Computed values

[HSE06 at r2SCAN's lattice] m-HfO2, Hf-site Ba paired with O-site N (BaHf–NO), q = +2, 3-coordinate O site, point group C1: mean N–O distance (defect N to 2 O neighbours) = 1.340 Å